Calculated properties

the reaction CH3OH* → CH3O* + H* on Mo(321) precovered with 3.0 (CH3)3CN per nm², 1.67 nm² cell
functional: harmonic transition-state theory on r²SCAN+rVV10//rev-vdW-DF2
remark: the same calculation in rev-vdW-DF2 missed its lab check on clean surfaces' barriers; the layer has a lower arrangement that the search missed; the search may have missed a lower arrangement of the layer
log₁₀ of the forward rate constant kf (s⁻¹) at 200 °C: 11.4
log₁₀ of the forward rate constant kf (s⁻¹) at 300 °C: 11.7
log₁₀ of the forward rate constant kf (s⁻¹) at 400 °C: 12.0
log10 of the reverse rate constant in s⁻¹ at 300 °C, per site at unit coverages: -6.1

reaction Ru(EtCp)(dmpd)* → Ru(EtCp)* + dmpd* on Ru(10-15), dmpd: 2,4-dimethylpentadienyl
functional: harmonic transition-state theory on rev-vdW-DF2
remark: this method missed its lab check on barriers
log₁₀ of the forward rate constant kf (s⁻¹) at 200 °C: 10.9
log₁₀ of the forward rate constant kf (s⁻¹) at 300 °C: 11.3
log₁₀ of the forward rate constant kf (s⁻¹) at 400 °C: 11.6

the reaction SiI2N(C(CH3)(NCH(CH3)2))(CH(CH3)2)* → SiIN(C(CH3)(NCH(CH3)2))(CH(CH3)2)* + I* on Ni/Si-terminated NiSi(010) (axes b < a < c)
functional: harmonic transition-state theory on rev-vdW-DF2
remark: this method missed its lab check on barriers
log₁₀ of the forward rate constant kf (s⁻¹) at 200 °C: 12.5
log₁₀ of the forward rate constant kf (s⁻¹) at 300 °C: 12.6
log₁₀ of the forward rate constant kf (s⁻¹) at 400 °C: 12.7
log10 of the reverse rate constant in s⁻¹ at 300 °C, per site at unit coverages: 5.2

reaction Rh(C2H4)(Cp)* → Rh(Cp)* + C2H4* on Rh(111)
functional: harmonic transition-state theory on optB88-vdW//rev-vdW-DF2
remark: the same calculation in rev-vdW-DF2 missed its lab check on barriers; an adsorbate's ring lies on the surface, and has nearly left its metal
log₁₀ of the forward rate constant kf (s⁻¹) at 200 °C: 7.9
log₁₀ of the forward rate constant kf (s⁻¹) at 300 °C: 8.7
log₁₀ of the forward rate constant kf (s⁻¹) at 400 °C: 9.3